Si dangling bond (backed by two Si and one O) with added CH3 near the interface of HfO2/SiO2 on Si(001), top interface SiO₂/Si(001), no. 1, 0.6 Å on the Si side; hybrid DFT (HSE06) (remark: one site in one model; the site was built around H, so may be tight; a lower structure may be missing; not checked against measurements); binding energy (positive if bound) relative to a free CH3 radical (charge 0 before and after): 2.74 eV; binding energy (positive if bound) relative to a free CH3 radical (Fermi level at the VBM of Si): 2.34 eV; binding energy (positive if bound) relative to a free CH3 radical (Fermi level at mid-gap of Si): 2.74 eV; binding energy (positive if bound) relative to a free CH3 radical (Fermi level at the CBM of Si): 2.74 eV
a Si dangling bond (backed by three O) with added CH3 near the interface of SiO2 on Si(001), 3.1 Å into the amorphous SiO2 from interface 1; DFT (r2SCAN) (remark: one site in one model; the site was built around H, so may be tight; a lower structure may be missing; not checked against measurements); binding energy (positive if bound) relative to a free CH3 radical (charge 0 before and after): 4.17 eV; binding energy (positive if bound) relative to a free CH3 radical (Fermi level at the VBM of Si): 4.17 eV; binding energy (positive if bound) relative to a free CH3 radical (Fermi level at mid-gap of Si): 4.17 eV; binding energy (positive if bound) relative to a free CH3 radical (Fermi level at the CBM of Si): 4.17 eV